Simulation summary

gas-phase dissociation GaMe2Cl⁻ → GaMeCl + CH3⁻
functional: ωB97M-V//ωB97X-D3(BJ)
remark: not checked against measurements
ΔE of dissociation at 0 K: 3.55 eV

clean (110) facet of W, 3-hexyne adsorbed, 1.13 nm² cell, gas at 10 Pa
functional: transition-state theory on r²SCAN+rVV10
log10 of the fractional coverage of physisorbed or chemisorbed intact molecules in equilibrium with the gas at 250 °C, not counting reactions: 0.0

reaction [WOF5]⁻ + H2O ⇌ [WOF5(OH)]²⁻ + H⁺ in aqueous solution
functional: ωB97M-V/SMD//B3LYP-D4 with no outer waters and a literature proton hydration energy
remark: this method missed its lab check; the method's mean absolute error on like measurements is 4.1 log units
−log₁₀ Ka (T = 25 °C): 10.8
ΔrG° at 25 °C: 61.7 kJ mol⁻¹

reaction Ir(acac)* → Ir(CH3C(O)CC(CH3)O)* + H* on Ir(211), acac: acetylacetonate
functional: rev-vdW-DF2
remark: this method puts whole depositions too far uphill
surface reaction energy ΔE, each adsorbate in its own cell: -0.35 eV

clean (100) surface of TiN, reaction [C5HF6O2]* + Ru(tmm)(CO)3 → [C5HF6O2]Ru(tmm)(CO)2* + CO (Ru(tmm)(CO)3 = tricarbonyl(trimethylenemethane)ruthenium) at a full inhibitor layer of hexafluoroacetylacetone (enol) (bound by Hhfac → C5HO2F6* + ½ H2; 2.8 per nm²), 1.78 nm² cell
functional: r²SCAN+rVV10
remark: not checked against measurements; from a constrained structure, not a true saddle
ETS − E(separated reactants): 5.09 eV

aqueous cleavage of the Si-Si bond of Si(SiH3)(CH3)(OH)-SiH3 (a cluster model of silicon with carbon) by water, 3 further explicit waters, in pure water, direct path with no adduct
functional: ωB97M-V/SMD//B3LYP-D4
remark: this method missed its lab check; in ωB97M-V/SMD it lies below a neighboring minimum, so is no barrier from that side
G_rel of the 2nd TS (2 H transfers, T = 25 °C, zero at isolated reactants): 77.9 kJ mol⁻¹

GaMe3 adsorbed on Si(100)-(2×1), with one Cl on each dimer atom, coverage 0.85 per nm², reacted: split into GaC2H6Cl (with Cl from the surface, unbound) and CH3 (on Si), 1 Ga-C bond opened
functional: r²SCAN+rVV10
remark: not checked against measurements; other products may be lower
energy of reactive adsorption from the gas phase, negative for exothermic adsorption: -1.19 eV

4H-SiC(000-1) with single-bilayer steps and hydrogen passivation everywhere but the reaction site, reaction SiCl2(g) → SiCl2* (addition to dangling bonds; the Si atom bridges the two sites) at two neighbouring atoms of a step's edge (bare Si and bare Si), 2.62 nm² cell
functional: r²SCAN+rVV10
remark: this method missed its lab check on barriers; a spin crossing wasn't calculated; no saddle was found
activation barrier relative to the start of the reaction pathway: 0.00 eV

undercoordinated Si atom with one dangling bond and one bond each to Ge, O and Si in the vicinity of the interface of SiO2 with strained Si0.5Ge0.5(001) lattice-matched to Si, 0.7 Å into the Si0.5Ge0.5 from interface 2
functional: TASK
remark: one site in one model; shallow levels aren't counted
thermodynamically stable charge state for all Fermi levels in the Si0.5Ge0.5 gap: 0.00 e

InGaZnO4 (R3m) with Nb on 11.1% of the Ga sites (1.4×10²¹ cm⁻³), crystal with Ga and Zn in separate layers, periodic array of neutral dopants, at the undoped r2SCAN lattice, site symmetry m, no spin-orbit coupling
functional: r2SCAN
remark: not checked against measurements; another form is close in energy, and other methods may prefer it; one dopant per cell can't show mixed charge states
number of free electrons per dopant atom: 1

Xe–Hf pair (neutral atoms, isolated), lowest electronic state found, relative to the separate atoms
functional: scalar-relativistic CCSD(T)
remark: not checked against measurements; lacks spin-orbit coupling, which matters here
V(r = 1.2 Å): 140.9 eV
V(r = 1.3 Å): 97.96 eV
V(r = 1.4 Å): 68.49 eV
V(r = 1.5 Å): 47.72 eV
V(r = 1.6 Å): 33.57 eV
V(r = 1.8 Å): 16.90 eV

the gas-phase reaction B(iPr)Cl2 → BCl2 + iPr
functional: a collision-limit estimate on ωB97M(2)//PBE0-D3(BJ)
remark: not checked against measurements
log10 of the upper limit to the high-pressure-limit rate constant (s⁻¹) at 200 °C: -27.0
log10 of the upper limit to the high-pressure-limit rate constant (s⁻¹) at 300 °C: -18.9
log10 of the upper limit to the high-pressure-limit rate constant (s⁻¹) at 400 °C: -13.2

gas-phase reaction Al(SiH3)3 → Al(SiH3)2 + SiH3
functional: a collision-limit estimate on PBE0-D3(BJ)
remark: not checked against measurements
log10 of the upper limit to the high-pressure-limit rate constant (s⁻¹) at 200 °C: -12.8
log10 of the upper limit to the high-pressure-limit rate constant (s⁻¹) at 300 °C: -7.5
log10 of the upper limit to the high-pressure-limit rate constant (s⁻¹) at 400 °C: -3.9

porous carbon-doped oxide (SiCOH) with a methyl-to-silicon ratio of 2:3 (Si27C18O45H54 supercell), one Cl2 molecule, at one cell's lowest site, centred 2.94 Å from the nearest atom of the undisturbed glass, closest contact Cl to O 2.80 Å
functional: PBE0-D3(BJ) on r²SCAN+rVV10 geometries
remark: not checked against measurements; the glass is a bond-switching model; for the intact gas, which may also react with the glass
insertion energy (from the gas phase, negative when bound): -0.42 eV

the gas-phase dissociative ionization e⁻ + InMe2(AsH3) → InMe(AsH3) + CH3⁺ + 2 e⁻
functional: B2GP-PLYP-D3(BJ)//ωB97X-D3(BJ)
remark: not checked against measurements
thermodynamic threshold (T = 0 K): 10.82 eV

parallel-stacked bilayer WS2 along the AbA BcB → AbA CaC sliding path, under a vertical pressure of 4 GPa, sites lettered from the bottom, anions in capitals
functional: LDA
remark: not checked against measurements
formation energy of a shear domain wall within the FK model: 1.722 eV/nm
formation energy of a tensile domain wall within the FK model: 2.727 eV/nm
Frenkel–Kontorova width of a tensile-type domain wall: 3.95 nm

GaAs (space group F-43m) doped with S to 1.4×10²¹ cm⁻³ (6.25% substitution of As), periodic array of neutral dopants, at the undoped r2SCAN lattice, no spin-orbit coupling
functional: r2SCAN
remark: the same calculation in HSE06 missed its lab check
calculated Eg(charged) − Eg(neutral) for the undoped host with as many extra electrons in jellium: -0.008 eV

BCl* → B* + Cl* on Rh(211)
functional: harmonic transition-state theory on RPBE//rev-vdW-DF2
log10 of the forward rate constant in s⁻¹ at 200 °C: 9.9
log10 of the forward rate constant in s⁻¹ at 300 °C: 10.3
log10 of the forward rate constant in s⁻¹ at 400 °C: 10.6
base-10 logarithm of the per-site reverse rate constant in s⁻¹ at 300 °C and unit coverages: 5.3

HI_ads → H_ads + I_ads on RhAl(110), Al/Rh-terminated
functional: RPBE//rev-vdW-DF2
remark: not checked against measurements
surface reaction energy ΔE, each adsorbate in its own cell: -1.73 eV

HfF4(100), ligand transfer F* + Al(CH3)3 → CH3* + AlF(CH3)2, which hands CH3 to a top Hf atom (originally bonded to 6 F), 1.52 nm² cell
functional: transition-state theory on r²SCAN+rVV10
remark: this method missed its lab check on barriers; a higher saddle may lie on the way; the products lie above the transition state
log10 of the first-order rate constant in s⁻¹ for reaction of the adsorbed reactant at 150 °C: 10.8
log10 of the first-order rate constant in s⁻¹ for reaction of the adsorbed reactant at 250 °C: 11.2
log10 of the first-order rate constant in s⁻¹ for reaction of the adsorbed reactant at 350 °C: 11.4

wurtzite GaN (space group P63mc, no. 186), vacant Ga site, charge -1, spin 1, about Cs symmetry, nucleus: Ga with 4 N at 1.86 to 1.97 Å, 3.87 Å from the atom with the most spin
functional: PBEsol on HSE06 geometries
remark: the isotropic part lacks core polarization
isotropic hyperfine parameter a(⁶⁹Ga): -14.8 MHz
Ga-69 dipolar hyperfine constant A_dip (A∥ = A_iso + 2A_dip): 0.01 MHz

reaction [Ru(H2O)6]³⁺ + C3H5NO2S²⁻ ⇌ [Ru(C3H5NO2S)(H2O)3]⁺ + 3 H2O in aqueous solution, ligand, in any protonation state: L-cysteinate
functional: PBE0-D3(BJ)/SMD//B3LYP-D4 with no outer waters
remark: the same calculation in ωB97M-V/SMD missed its lab check; the method's mean absolute error on like measurements is 8.8 log units
common logarithm of the equilibrium binding constant at 25 °C: 65.0

Cu–Mo pair (neutral atoms, isolated), lowest electronic state found, relative to the separate atoms
functional: scalar-relativistic CCSD(T)
remark: not checked against measurements; less sure, as one determinant describes the pair poorly
V(r = 1 Å): 118.9 eV
V(r = 1.1 Å): 74.55 eV
V(r = 1.2 Å): 47.05 eV
V(r = 1.3 Å): 29.90 eV
V(r = 1.5 Å): 11.80 eV
V(r = 1.6 Å): 7.148 eV

the aqueous conversion of [Cu(NO3)(H2O)5]⁺ (octahedral, doublet, ligand bound by 1 O) to [Cu(NO3)(H2O)3]⁺ (square pyramidal, doublet, ligand bound by 2 O), balanced by liquid water; ligand, in any protonation state: nitrate
functional: ωB97M-V/SMD//B3LYP-D4 with no outer waters
remark: not checked against measurements
standard Gibbs free energy change at 25 °C: 10.9 kJ mol⁻¹